formula & space group & system & theory & remark & result \\
\hline
C$_4$MoTa$_2$W & Amm2 & - & DFT (PBEsol) & - & Debye temperature from elastic constants 580.9 K \\
orthorhombic beryllium silicon nitride & - & (001) plane strained biaxially by -1.6% & r2SCAN meta-GGA & without LO-TO splitting & highest optical phonon frequency at Γ 981 cm-1 \\
monoclinic ZnHg4SSeTe3 & Cm, No. 8 & - & DFT (PBEsol) & without LO-TO splitting & highest optical phonon frequency at Γ 243 cm-1 \\
AlPPb & P3m1 & - & LAK & - & theoretical VBM–CBM gap 0.0 eV \\